compound  symmetry  method  formation energy [eV per atom]
Pt4As7Sb  R3  PBEsol  -0.52
Li2VAlO4  P2/m  PBE  -2.47